At the r2SCAN meta-GGA level, the ordered InTe0.5Se0.5 (11-20) surface (space group No. 166) (4.2-Å-thick slab) shows a surface formation energy of 0.27 J/m2.
At the HISS+SOC level, the TiTe (100) surface (space group No. 62) (10.1-Å-thick slab) (remark: doubtful: it includes the strain energy of another functional's geometry) shows a surface formation energy of 1.47 J/m2.
According to r2SCAN+D3(BJ)-ATM, the B3N2P (100) surface (space group No. 119) (8.3-Å-thick slab) has a surface formation energy of 1.33 J/m2.
At the EAM (force field) level, the (010) surface of TiMo (space group Pmmn) (4.7 Å film) shows a surface formation energy of 1.97 J/m2.